DFT results

[r2SCAN shifted to the HSE06 gap] Na2Li2OsO6 (P-31m): refractive index at 589 nm (E ⊥ c) = 2.87, refractive index along the c axis at 589 nm = 2.61
[r2SCAN shifted to the HSE06 gap] CsRb₂PuF₆ (P2₁/c): index of refraction for b-polarized light (589 nm) = 1.46, n(589 nm) nearly ⊥ ab = 1.46, index of refraction at 4° to the a-axis for a wavelength of 589 nm = 1.47
[r2SCAN shifted to the HSE06 gap] rhombohedral europium oxyfluoride: refractive index at 589 nm (E ⊥ c) = 1.88, refractive index along the c axis at 589 nm = 1.90
[r2SCAN+U shifted to the HSE06 gap] TlFeIrO6 (P312): refractive index at 589 nm (E ⊥ c) = 2.67, refractive index along the c axis at 589 nm = 2.66
[r2SCAN+rVV10 shifted to the HSE06 gap] BaSrAuI (R3m): refractive index at 589 nm (E ⊥ c) = 0.96, refractive index along the c axis at 589 nm = 2.23
[r2SCAN shifted to the HSE06 gap] Cu₆TaVS₈ (P-4m2): refractive index at 589 nm (E ⊥ c) = 2.82, refractive index along the c axis at 589 nm = 2.83
[r2SCAN shifted to the HSE06 gap with spin–orbit coupling] CsRb₂Bi₂Cl₉ (P-3m1): refractive index at 589 nm (E ⊥ c) = 2.05, refractive index along the c axis at 589 nm = 2.07
[r2SCAN+rVV10 shifted to the HSE06 gap] Ca2GeTe4 (Pnma): refractive index along the a axis at 589 nm = 3.28, index of refraction for b-polarized light (589 nm) = 2.95, refractive index along the c axis at 589 nm = 3.28
[r2SCAN+rVV10 shifted to the HSE06 gap] PbBi4Te7 (P-3m1): refractive index at 589 nm (E ⊥ c) = 7.18, refractive index along the c axis at 589 nm = 8.21
[r2SCAN+rVV10 shifted to the HSE06 gap] C₆H₁₆Cl₄CoN₂ (C2/c): index of refraction for b-polarized light (589 nm) = 1.60, index of refraction at 589 nm for light polarized 8° from the c-axis = 1.60, refractive index n for 589 nm light polarised nearly normal to the b–c plane = 1.62
[r2SCAN+rVV10 shifted to the HSE06 gap] CIPSe (CuInP₂Se₆) (P-31c): refractive index at 589 nm (E ⊥ c) = 3.64, refractive index along the c axis at 589 nm = 2.89
[r2SCAN+U shifted to the HSE06 gap] YCoTeO₆ (P-31c): refractive index at 589 nm (E ⊥ c) = 2.06, refractive index along the c axis at 589 nm = 1.97
[r2SCAN shifted to the HSE06 gap] LiBi₄Nb₃O₁₄ (C2/c): index of refraction for b-polarized light (589 nm) = 2.40, index of refraction at 24° to the a-axis for a wavelength of 589 nm = 2.42, index of refraction at 589 nm for light polarized 36° from the c-axis = 2.46
[r2SCAN+rVV10 shifted to the HSE06 gap] Tl₆SCl₄ (P4/mnc): refractive index at 589 nm (E ⊥ c) = 2.68, refractive index along the c axis at 589 nm = 3.00
[r2SCAN+rVV10 shifted to the HSE06 gap] RbBiTe2 (R-3m): refractive index at 589 nm (E ⊥ c) = 5.07, refractive index along the c axis at 589 nm = 3.70
[r2SCAN+U shifted to the HSE06 gap] NaMgMoF₆ (P-31c): refractive index at 589 nm (E ⊥ c) = 1.51, refractive index along the c axis at 589 nm = 1.47
[r2SCAN+rVV10 shifted to the HSE06 gap] K₃Tb₂BiTe₆ (C2/m): index of refraction at 589 nm for light polarized perpendicular to the ab-plane = 2.80, index of refraction for b-polarized light (589 nm) = 3.19, refractive index along the a axis at 589 nm = 3.19
[r2SCAN shifted to the HSE06 gap with spin–orbit coupling] CsPaB₂O₆ (Pmn2₁): refractive index along the a axis at 589 nm = 1.68, index of refraction for b-polarized light (589 nm) = 1.70, refractive index along the c axis at 589 nm = 1.71
[r2SCAN+U+rVV10 shifted to the HSE06 gap] C₁₀H₂₆Co₃N₄O₂₀P₄ (P-1): index of refraction at 589 nm for light polarized 44° from the c-axis = 1.63, index of refraction at 42° to the a-axis for a wavelength of 589 nm = 1.71, 589 nm refractive index along an indicatrix axis inclined at 42° to b = 1.74
[r2SCAN+rVV10 shifted to the HSE06 gap] Cs4PuS4 (I-42m): refractive index at 589 nm (E ⊥ c) = 2.16, refractive index along the c axis at 589 nm = 2.21
[r2SCAN shifted to the HSE06 gap] LiYHf2N4 (Cmcm): refractive index along the a axis at 589 nm = 3.42, index of refraction for b-polarized light (589 nm) = 3.17, refractive index along the c axis at 589 nm = 2.86
[r2SCAN+rVV10 shifted to the HSE06 gap] barium triselenide (BaSe₃) (P2₁2₁2): refractive index along the a axis at 589 nm = 2.26, index of refraction for b-polarized light (589 nm) = 3.45, refractive index along the c axis at 589 nm = 3.18
[r2SCAN shifted to the HSE06 gap] TlIrF₆ (R-3): refractive index at 589 nm (E ⊥ c) = 1.32, refractive index along the c axis at 589 nm = 1.30
[r2SCAN shifted to the HSE06 gap] LiPdRhF₆ (P-31c): refractive index at 589 nm (E ⊥ c) = 1.92, refractive index along the c axis at 589 nm = 1.95
[r2SCAN shifted to the HSE06 gap with spin–orbit coupling] BiAsO4 (I41/a): refractive index at 589 nm (E ⊥ c) = 2.30, refractive index along the c axis at 589 nm = 2.27; vs observed: refractive index = 2.2 (β, at 589 nm, only one index listed)
[r2SCAN+rVV10 shifted to the HSE06 gap] C₁₂H₂₆Cl₂N₂O₄Pd (P-1): index of refraction at 589 nm for light polarized 33° from the c-axis = 1.64, index of refraction at 29° to the a-axis for a wavelength of 589 nm = 1.73, 589 nm refractive index along an indicatrix axis inclined at 36° to b = 1.74
[r2SCAN shifted to the HSE06 gap with spin–orbit coupling] NaPbLaBr6 (P-31c): refractive index at 589 nm (E ⊥ c) = 2.04, refractive index along the c axis at 589 nm = 2.02
[r2SCAN+rVV10 shifted to the HSE06 gap] TlInI₂ (Amm2): refractive index along the a axis at 589 nm = 3.43, index of refraction for b-polarized light (589 nm) = 3.08, refractive index along the c axis at 589 nm = 3.13
[r2SCAN+rVV10 shifted to the HSE06 gap] UHSeS (R3m): refractive index at 589 nm (E ⊥ c) = 3.28, refractive index along the c axis at 589 nm = 3.09
[r2SCAN+rVV10 shifted to the HSE06 gap] C17H13CuN3O6 (C2): index of refraction at 589 nm for light polarized 34° from the c-axis = 1.64, index of refraction at 46° to the a-axis for a wavelength of 589 nm = 1.85, index of refraction for b-polarized light (589 nm) = 1.92
[r2SCAN+rVV10 shifted to the HSE06 gap] MgGeTe₂ (R-3m): refractive index at 589 nm (E ⊥ c) = 6.17, refractive index along the c axis at 589 nm = 5.57
[r2SCAN+U shifted to the HSE06 gap] Ba₂VO₄ (I4/mmm): refractive index at 589 nm (E ⊥ c) = 2.12, refractive index along the c axis at 589 nm = 2.27